First-principles data

crystal & system & theory & remark & result \\
\hline
thermal ALD of Mo on Mo(110) from Mo((CH3)3CN)2(N(CH3)2)2, then O3 & doses: 10 Pa for 2 s then 100 Pa for 10 s, with 5 s purges & a mean-field microkinetic model on RPBE//rev-vdW-DF2 (worse than guessing on published processes) & this model missed its lab check; the model has no sink for the precursor's carbon, so any that stays limits growth; saturation is unsure, as dense layers rebuild the surface; no growth of Mo, with solid Mo4O11 favoured; that may be false, as this functional puts deposition too far uphill & net growth per cycle (GPC) of Mo at 100 °C 0.00 atoms/nm²; net growth per cycle (GPC) of Mo at 200 °C 0.00 atoms/nm²; net growth per cycle (GPC) of Mo at 300 °C 0.00 atoms/nm²; net growth per cycle (GPC) of Mo at 400 °C 0.00 atoms/nm² \\
thermal ALD of MoSi2 on Si-terminated tetragonal MoSi2(112) from Mo(N(CH3)2)4, then SiH3Cl & doses: 10 Pa for 2 s then 100 Pa for 10 s, with 5 s purges & a mean-field microkinetic model on RPBE//rev-vdW-DF2 (worse than guessing on published processes) & this model missed its lab check; growth from the precursor alone may be false; the model has no sink for the precursor's carbon, so any that stays limits growth; no growth of MoSi2; that may be false, as this functional puts deposition too far uphill & net growth per cycle (GPC) of Mo at 100 °C 0.00 atoms/nm²; net growth per cycle (GPC) of Si at 100 °C 0.00 atoms/nm²; net growth per cycle (GPC) of Mo at 200 °C 0.00 atoms/nm²; net growth per cycle (GPC) of Si at 200 °C 0.00 atoms/nm²; net growth per cycle (GPC) of Mo at 300 °C 0.00 atoms/nm²; net growth per cycle (GPC) of Si at 300 °C 0.00 atoms/nm² \\